{"formula": "Hf(OiPr)4 adsorbed on α-cristobalite SiO2(101) with 4.9 single silanols per nm²", "case": "coverage 0.61 per nm², intact", "xc": "rev-vdW-DF2//r²SCAN+rVV10", "remark": "the same calculation in r2SCAN+rVV10 missed its lab check; counts from the monomer, though the vapour can be largely dimers; at best metastable, as a reacted form is lower in r2SCAN+rVV10", "adsorption energy (negative if bound) [eV]": -1.43}
{"formula": "adsorbed TiI₄ on bare Mo(110)", "case": "coverage 0.89 per nm², intact", "xc": "r²SCAN+rVV10", "remark": "this method missed its lab check; partly dissociated, with a bond stretched by over 18%; at best metastable, as a reacted form is lower in r2SCAN+rVV10", "adsorption energy (negative if bound) [eV]": -6.34}
{"formula": "Mo(C6H6)2 adsorbed on bare monoclinic WO3(001)", "case": "coverage 0.92 per nm², intact", "xc": "RPBE-D3//r²SCAN+rVV10", "remark": "not checked against measurements; the gap nearly closes, so it's sensitive to the cell and method", "adsorption energy (negative if bound) [eV]": -1.85}
{"formula": "AlCl₃ on the 2×1 reconstructed Si(100) surface terminated by one F per dimer atom", "case": "coverage 0.85 per nm², intact", "xc": "CCSD(T)-corrected RPA+rSE//r²SCAN+rVV10", "remark": "not checked against measurements; counts from the monomer, though the vapour can be largely dimers; at best metastable, as a reacted form is lower in r2SCAN+rVV10", "adsorption energy (negative if bound) [eV]": -1.02}
{"formula": "EtSH adsorbed on fluorinated anatase TiO2(101), with 5.2 terminal F and 5.2 bridging F per nm²", "case": "coverage 0.86 per nm², intact", "xc": "RPBE-D3//r²SCAN+rVV10", "remark": "not checked against measurements; the gap nearly closes, so it's sensitive to the cell and method", "adsorption energy (negative if bound) [eV]": -0.38}
{"formula": "C(CH₂CH₃)CH₂CH₂CH₂CH ring adsorbed on Al/Ir-terminated IrAl(110)", "xc": "optB88-vdW//rev-vdW-DF2", "remark": "the same calculation in rev-vdW-DF2 missed its lab check", "adsorption energy E_ads (negative = bound) [eV]": -1.18, "formation energy relative to CH₄(g) and H₂(g) [eV]": 4.70}
{"formula": "PH3 adsorbed on a free monolayer of h-BN", "case": "coverage 0.74 per nm², intact", "xc": "ωB97M-V//r²SCAN+rVV10", "remark": "not checked against measurements", "adsorption energy (negative if bound) [eV]": -0.22}
{"formula": "H₂O(ads) on surface-fluorinated monoclinic-phase ZrO₂(1̄11) with 18.0 F per 100 Å²", "case": "coverage 0.75 per nm², intact", "xc": "HSE06-D3//r²SCAN+rVV10", "remark": "not checked against measurements; the surface is metastable, as it has a lower form; a bond of the surface opens", "adsorption energy (negative if bound) [eV]": -1.10}
{"formula": "benzaldehyde adsorbed on bare Cu2O(111)", "case": "coverage 0.81 per nm², intact", "xc": "RPBE-D3//r²SCAN+rVV10", "adsorption energy (negative if bound) [eV]": -1.31}
{"formula": "AlH(CH₃)₂ adsorbate on the aluminum-terminated (001) face of θ-CuAl₂", "xc": "rev-vdW-DF2", "remark": "this method missed its lab check", "adsorption energy E_ads (negative = bound) [eV]": -1.53, "formation energy relative to Al(s), CH₄(g) and H₂(g) [eV]": 0.26}
{"formula": "Zr(NMe2)4 adsorbed on hydroxylated monoclinic HfO2(-111), with 2.3 terminal OH, 2.3 bridging OH and 2.3 H2O per nm²", "case": "coverage 0.76 per nm², intact", "xc": "ωB97M-V//r²SCAN+rVV10", "remark": "not checked against measurements; at best metastable, as a reacted form is lower in r2SCAN+rVV10", "adsorption energy (negative if bound) [eV]": -1.88}
{"formula": "atomic Br adsorbed on bare C54-TiSi2(001)", "case": "coverage 0.64 per nm²", "xc": "r²SCAN+rVV10", "remark": "not checked against measurements; the clean slab may have lower forms; the thin slab distorts; the surface is metastable, as it has a lower form; a bond of the surface opens", "adsorption energy (negative if bound) [eV]": -3.92, "ΔE_ads relative to ½ Br₂(g) [eV]": -2.75}
{"formula": "Co(CO)3(NO) adsorbed on bare TiN(100)", "case": "coverage 0.86 per nm², intact", "xc": "rev-vdW-DF2", "remark": "the same calculation in r2SCAN+rVV10 missed its lab check; partly dissociated, with a bond stretched by over 18%", "adsorption energy (negative if bound) [eV]": -1.93}
{"formula": "SiBr2I2 adsorbed on Si-terminated tetragonal MoSi2(112)", "xc": "RPBE//rev-vdW-DF2", "remark": "the same calculation in rev-vdW-DF2 missed its lab check; an adsorbate has partly split", "adsorption energy E_ads (negative = bound) [eV]": -0.59, "formation energy referenced to gas-phase HBr, SiH₄, HI and H₂ [eV]": -3.06}
{"formula": "adsorbed SiO on Al/Sc-terminated Al₃Sc(111)", "xc": "rev-vdW-DF2", "remark": "this method missed its lab check", "adsorption energy E_ads (negative = bound) [eV]": -2.60, "formation energy w.r.t. H₂O(g) + SiH₄(g) + H₂(g) [eV]": -1.29}
{"formula": "adsorbed SiCl₃CH₂CHCH₂ on Co/Si-terminated CoSi₂(110)", "xc": "r²SCAN+rVV10//rev-vdW-DF2", "remark": "the same calculation in rev-vdW-DF2 missed its lab check", "adsorption energy E_ads (negative = bound) [eV]": -1.62, "formation energy referenced to gas-phase CH₄, SiH₄, HCl and H₂ [eV]": -0.96}
{"formula": "acetylacetonate species Rh(C₂H₄)₂(acac) adsorbed on the (111) face of rhodium", "case": "acac: acetylacetonate", "xc": "RPBE//rev-vdW-DF2", "remark": "the same calculation in rev-vdW-DF2 missed its lab check", "adsorption energy E_ads (negative = bound) [eV]": 0.47, "energy of formation from Rh(s), CH₄(g), H₂O(g) and H₂(g) [eV]": 11.74}
{"formula": "ZnEt2 adsorbed on hydroxylated bixbyite Y2O3(111), with 3.1 bridging OH per nm²", "case": "coverage 0.52 per nm², intact", "xc": "RPBE-D3//r²SCAN+rVV10", "remark": "not checked against measurements", "adsorption energy (negative if bound) [eV]": -1.03}
{"formula": "ZrCp(NMe2)3 adsorbed on Ru(0001), with a full layer of H in fcc hollows", "case": "coverage 0.99 per nm², intact", "xc": "rev-vdW-DF2", "remark": "not checked against measurements; at best metastable, as a reacted form is lower in r2SCAN+rVV10", "adsorption energy (negative if bound) [eV]": -0.89}
{"formula": "H2O adsorbed on bare zinc-blende ZnS(110)", "case": "coverage 0.82 per nm², intact", "xc": "RPBE-D3//r²SCAN+rVV10", "remark": "the same calculation in r2SCAN+rVV10 missed its lab check", "adsorption energy (negative if bound) [eV]": -0.80}
{"formula": "CF₂ adsorbed on Si₀.₅Ge₀.₅(100) with OH on the Si and H on the Ge of each dimer, on alternate sides of the row", "case": "coverage 0.82 per nm², intact", "xc": "ωB97M-V//r²SCAN+rVV10", "remark": "not checked against measurements; one random arrangement of the alloy; at best metastable, as a reacted form is lower in r2SCAN+rVV10", "adsorption energy (negative if bound) [eV]": 0.22}
{"formula": "N₂ adsorbed on NH-precovered Ir(111) with 3.9 NH per nm²", "case": "1.03 nm² cell", "xc": "RPBE//rev-vdW-DF2", "remark": "the same calculation in rev-vdW-DF2 missed its lab check on clean surfaces; the layer rearranges into a lower form than its reference; the search may have missed a lower arrangement of the layer", "adsorption energy E_ads (negative = bound) [eV]": -0.08, "change in adsorption energy relative to the clean surface (positive = weaker binding) [eV]": 0.09}
{"formula": "atomic Cl adsorbed on AlN(0001), with OH on three in four of the top Al atoms and H2O on the rest", "case": "coverage 1.00 per nm²", "xc": "RPBE-D3//r²SCAN+rVV10", "remark": "not checked against measurements; the slab has an unscreened polarization field; the surface is metastable, as it has a lower form; a bond of the surface opens", "adsorption energy (negative if bound) [eV]": -0.73, "ΔE_ads relative to ½ Cl₂(g) [eV]": 0.56}
{"formula": "Si2H6 adsorbed on Ni/Si-terminated NiSi(111) precovered with 2.6 Si per nm²", "case": "1.16 nm² cell", "xc": "optB88-vdW//rev-vdW-DF2", "remark": "the same calculation in rev-vdW-DF2 missed its lab check on clean surfaces", "adsorption energy E_ads (negative = bound) [eV]": -0.47}